With LDA, we obtain for Mo2Nb3HfC3 (P3m1) a computed energy band gap of 0.0 eV.